Crystal & Space group & System & Method & Remark & Result \\
\hline
corundum-type In2O3 & R-3c & - & GGA-PBEsol & doubtful & m$_h$* (harmonic average over directions) 1.601 m0 \\
Al2NP & P-3m1 & - & LDA (VWN) & - & DOS within ~0.2 eV of E$_F$ 0.301 states/eV per atom; mean magnitude of the group velocity on the Fermi surface 9.756 10⁵ m/s \\
SeS & No. 3 & P = 3 GPa & PBE+D3(BJ) & - & computed E$_g$ (direct) 0.532 eV \\
Al$_2$PAs & No. 160 & +3% equibiaxial strain in (0001) & HSE06@PBE & - & computed bandgap 1.99 eV \\
MgSr2TeO6 & P4/mmm & at 6 GPa & r²SCAN & - & unit-cell parameter a 3.911 Å; lattice parameter c 8.071 Å; mass density 5.692 g cm⁻³; mean distance to the closest neighbouring atom 2.034 Å; shortest center-to-vertex distance in the Mg coordination polyhedron 1.955 Å; longest Mg bond length in the first coordination shell 1.955 Å \\
YReRu2Si2 & Cmmm & - & GGA-PBE & - & formation enthalpy -0.51 eV/atom \\
B2 ZnAu & - & fixed TiAu cell & LDA & - & DOS within ~0.2 eV of E$_F$ 0.248 states/eV per atom; mean magnitude of the group velocity on the Fermi surface 15.14 10⁵ m/s \\
Ti$_2$Ta$_2$Co$_5$Ni & No. 99 & under uniaxial strain of -1% in the [001] direction & PET-OMat-S (machine-learned potential) & - & cell volume per atom 13.2 A^3/atom \\
TaWN2 & Pmm2 & +1% biaxial strain in the (010) plane, other dimensions held & GGA-PBEsol & - & lowest zone-center optical phonon frequency (negative if imaginary) 131.7 cm-1 \\
PbHgSSe & P3m1 & at 2 GPa & GGA-PBEsol & - & computed E$_g$ (direct) 0.280 eV \\
Li$_2$FeTe$_2$ & No. 115 & FM state & r²SCAN & doubtful: it includes the strain energy of another functional's geometry & formation enthalpy -0.65 eV/atom \\
Cd$_6$S$_3$SeTe$_2$ & No. 156 & - & Stillinger-Weber (force field) & - & lowest zone-center optical phonon frequency (negative if imaginary) 32.60 cm-1 \\